DFT results

crystal & symmetry & case & functional & remark & substitution energy [eV] \\
\hline
Ca2Mg5As3N2 & I4/mmm, No. 139 & Si substituting for As (12-fold site), substitution level 1/12 & PET-OMat-S (machine-learned potential) & - & 1.98 \\
ordered Ge0.75Si0.25 & C2, No. 5 & Ga substituting for Si (next to 3 Ge and 1 Si), substitution level 1/6 & LDA & doubtful: it includes the strain energy of another functional's geometry & 0.37 \\
Ca2PdCuP2 & P-6m2, No. 187 & Ag substituting for Pd, substitution level 1/4 & PET-OMat-S (machine-learned potential) & - & 1.00 \\
Heusler ScCu2Ga & Fm-3m, No. 225 & Lu substituting for Sc, substitution level 1/8 & BLYP & doubtful: it includes the strain energy of another functional's geometry & 0.27 \\
Ba2AlTe4 & P2_1/m, No. 11 & Br substituting for Te (site 1 of 3), substitution level 1/16 & LDA & doubtful: it includes the strain energy of another functional's geometry & -0.92 \\
TiPd2 & I4/mmm, No. 139 & Sn substituting for Pd, substitution level 1/18 & r²SCAN & - & -0.30 \\
C15 TaCo2 & - & Sb substituting for Co, substitution level 1/16 & PET-OMat-S (machine-learned potential) & - & 0.71 \\
coesite (silica) & - & Zn substituting for Si (site 1 of 2), substitution level 1/8 & HSE06 & doubtful: it includes the strain energy of another functional's geometry & 9.85 \\
CuSO3 & C2/m, No. 12 & Se substituting for O (2-fold site), substitution level 1/18 & rVV10 & - & 2.50 \\
Ag6GeSO8 & I4_1/amd, No. 141 & W substituting for Ag (5-fold site), substitution level 1/12 & r2SCAN+D3(BJ)-ATM & - & 0.62 \\
Y2CdGe2 & P4/mbm & Sn substituting for Ge, 1 in 12 & r²SCAN & - & 0.57 \\
La2YScO6 & R3, No. 146 & Ti substituting for La (site 2 of 2), substitution level 1/6 & r²SCAN & - & 1.32 \\
Ta2O5 (tantalum pentoxide) & Cmmm, No. 65 & vanadium substituting for Ta, substitution level 1/8 & r²SCAN & - & 2.58 \\
Ta2Si (ditantalum silicide) & I4/mcm, No. 140 & Li substituting for Si, substitution level 1/8 & r2SCAN+SOC & - & 2.78 \\
Lu2ScAlO6 & R3, No. 146 & Hf substituting for Sc, substitution level 1/4 & PET-OMat-S (machine-learned potential) & - & 0.37 \\
BeCdSe2 & I-42d, No. 122 & B substituting for Be, substitution level 1/8 & r²SCAN & - & 3.81 \\